Task: estimate the r2SCAN+rVV10 result for P42/mnm RuO2(110) on Im-3m Na(110).
Answer: work of separation per unit area 2.07 J m⁻², shortest interfacial contact distance 2.17 Å and contact potential difference (CPD) 2.83 eV

Task: estimate the r2SCAN+rVV10 with HSE06 band edges result for PtCoO2(0001) (R-3m)/BN(0001) (P63/mmc) (remark: this method failed a lab check: a barrier's change between two metals on one substrate).
Answer: barrier height ΦBn 2.41 eV and barrier height ΦBp 3.11 eV

Q: What does r2SCAN with hybrid band edges give for a-Ta0.7P0.3O2.5 deposited on GaN (remark: a learned potential made the glass; this method failed a lab check: barrier for electrons)?
A: The Ec(Ta0.7P0.3O2.5) - Ec(GaN) is 1.61 eV.

Task: estimate the r2SCAN+rVV10 result for a PtIn2(111) (Fm-3m)/ZnSe(111)B (F-43m) junction, lattice match 3 (remark: this method failed a lab check: work of separation).
Answer: work of separation per unit area 1.05 J m⁻²

Task: estimate the r2SCAN+rVV10 result for a Gd3GaO6(110) (Cmc21)/K2PdCl4(201) (P4/mmm) junction.
Answer: work of separation per unit area 0.536 J m⁻², shortest interfacial contact distance 2.53 Å and interfacial dipole 0.926 eV

Q: What does r2SCAN+rVV10 with HSE06 band edges give for Cr(110) on SrHfO3(001) (orthorhombic perovskite type)?
A: The barrier height ΦBn is 1.17 eV.

Q: What does r2SCAN+rVV10 give for a BiOCl(001) (P4/nmm)/MoS2(0001) (R3m) junction?
A: The work of separation per unit area is 0.266 J m⁻², the shortest interfacial contact distance is 3.42 Å and the interfacial dipole is -0.0954 eV.

Task: estimate the r2SCAN+rVV10 with HSE06 band edges result for KBr(100) (Fm-3m) on Tl2PtCl6(100) (Fm-3m).
Answer: Ev(KBr) - Ev(Tl2PtCl6) 0.0842 eV and Ec(KBr) - Ec(Tl2PtCl6) 3.04 eV

Task: estimate the r2SCAN+rVV10 with HSE06 band edges result for P2/c YTaO4(010) on C2/c YNbO4(010).
Answer: Ev(YTaO4) - Ev(YNbO4) 0.0162 eV and Ec(YTaO4) - Ec(YNbO4) 0.465 eV

Task: estimate the r2SCAN+rVV10 result for a FeCo(110) (Pm-3m)/SrSnO3(001) (Pnma) junction.
Answer: shortest interfacial contact distance 1.98 Å and interfacial dipole 1.02 eV

Task: estimate the r2SCAN+rVV10 result for Nb(110) on BeO(11−20) (wurtzite structure) (remark: this method failed a lab check: a work of adhesion's change between two substrates).
Answer: interface separation energy 1.31 J m⁻², work of adhesion (limited to the metal's work of cohesion) 1.31 J m⁻² and Young's contact angle 118 degrees

Q: What does r2SCAN+rVV10 with HSE06 band edges give for LiCl(100) (Fm-3m) on YN(100) (Fm-3m)?
A: The Ev(LiCl) - Ev(YN) is -2.41 eV and the Ec(LiCl) - Ec(YN) is 4.41 eV.

Q: What does r2SCAN+rVV10 with HSE06 band edges give for SrO(100) (Fm-3m) on ZnGa2S4(100) (I-4)?
A: The Ev(SrO) - Ev(ZnGa2S4) is 2.16 eV and the Ec(SrO) - Ec(ZnGa2S4) is 3.37 eV.

Task: estimate the DFT (r2SCAN) result for Hf2V2C3 (R-3m).
Answer: ρ_calc 9.85 g/cm³, decomposition energy (negative if stable) 138 meV/atom, cohesive energy (E_coh) 7.14 eV atom⁻¹ and electronic DOS g(EF) 0.37 per eV per atom

Task: estimate the r2SCAN with hybrid band edges result for amorphous SiTiO4 on 4H-SiC (remark: a learned potential made the glass).
Answer: Ev(4H-SiC) - Ev(SiTiO4) 2.65 eV

Q: What does DFT (r2SCAN) give for HfCoNi2Be2 (Cmmm)?
A: The formation enthalpy is -0.4 eV atom⁻¹.

Q: What does r2SCAN+rVV10 give for I4/mmm Hf3Te2(001) on Fm-3m MgO(100)?
A: The shortest interfacial contact distance is 3.31 Å and the interfacial dipole is -0.0486 eV.

Task: estimate the r2SCAN+rVV10 with HSE06 band edges result for a Tl(10-10) contact to monolayer PbI2 (remark: this method failed a lab check: a barrier's change between two contacts, against spectra).
Answer: barrier height ΦBp 2.97 eV

Q: What does r2SCAN+rVV10 with HSE06 band edges give for Fm-3m CaS(100) on P4/nmm NdOCl(001) (remark: 4f levels left out)?
A: The Ev(CaS) - Ev(NdOCl) is 2.00 eV and the Ec(CaS) - Ec(NdOCl) is -0.540 eV.

Q: What does r2SCAN+rVV10 give for P-6m2 NbN(10-10) on C2/m Nb2Se(001)?
A: The work of separation per unit area is 1.25 J m⁻², the shortest interfacial contact distance is 2.13 Å and the contact potential difference (CPD) is 1.87 eV.

Task: estimate the r2SCAN+rVV10 result for a LaPd3(111) (Pm-3m)/HfW2(111) (Fd-3m) junction.
Answer: work of separation per unit area 4.33 J m⁻², shortest interfacial contact distance 2.71 Å and contact potential difference (CPD) -1.42 eV

Q: What does r2SCAN+rVV10 give for a LaLuO3(100) (Pnma)/InP(110) (F-43m) junction?
A: The work of separation per unit area is 1.37 J m⁻², the shortest interfacial contact distance is 2.13 Å and the interfacial dipole is -1.17 eV.

Q: What does DFT (r2SCAN) give for Ni3ZnAl6 (P-3m1)?
A: The formation enthalpy is -0.5 eV atom⁻¹.

Q: What does r2SCAN+rVV10 give for a Ti3Se4(10-10) (P63/m)/4H SiC(11-20) junction?
A: The shortest interfacial contact distance is 2.02 Å and the interfacial dipole is -1.54 eV.